Compound; Space group; System; Functional; Remark; Result
CdPSSe₂; C2/m; 2D sheet, layer count 2; TM; -; hole mass (harmonic mean over directions) 0.577 m_e
GaAl5P5As; P3m1; -; DFT (r2SCAN); -; "lattice constant a 3.896 Å; lattice constant c 19.07 Å"
LaScRhSi2; I-4m2; -; hybrid DFT (HSE06); -; density of states within about 0.2 eV of the Fermi level 0.394 states/eV per atom
CaZn2Al2; -; (100) film, about 8 Å thick, with Ge for the outermost Al; hybrid DFT (HSE06); doubtful; density of states within about 0.2 eV of the Fermi level 0.274 states/eV per atom
CrIrMnSi; F4̄3m; (110) face, film thickness 4.1 Å; HSEsol; -; net moment 2.21 μB/atom
Ca₃Hg₂P₄; C2/m; -; vdW-DF3-opt1; -; calculated band gap 0.00 eV
PtSn₃Sr₃; P1̄; -; mBEEF; -; density of states within about 0.4 eV of the Fermi level 0.408 states/eV per atom
GeIn₄Pb₃Te₄; Pm; -; PET-OMAD-S (machine-learned potential); doubtful: it includes the strain energy of another functional's geometry; energy of formation -0.08 eV/atom
YAuSi; Pnma; (001) surface, 15.4 Å film; hybrid DFT (HSE06); -; density of states within about 0.2 eV of the Fermi level 0.395 states/eV per atom
Cs2SnHgBr6; Fm-3m; neutral Sn interstitial, 40-atom cell, from the pure elements; PET-OMat-S+D3(BJ) (machine-learned potential); -; defect formation energy 1.19 eV
CaTiIrGa; F-43m; -; hybrid DFT (HSE06); doubtful; mean electron mass 0.92 m_e
CaGe₂MnRu; I4̄m2; -; hybrid DFT (HSE06); -; "density of states within about 0.2 eV of the Fermi level 0.269 states/eV per atom; spin polarisation near the Fermi level -10.60 %; largest spin moment on one atom 3.798 μB"